Simulation summary

When O⁻ formation from gaseous TeO₂(OH)₂ by electron-induced ion-pair dissociation, leaving TeO(OH)₂⁺ is calculated with PBE0-D3(BJ)//ωB97X-D3(BJ) (remark: not checked against measurements), the thermochemical threshold E_th(0 K) is 10.57 eV.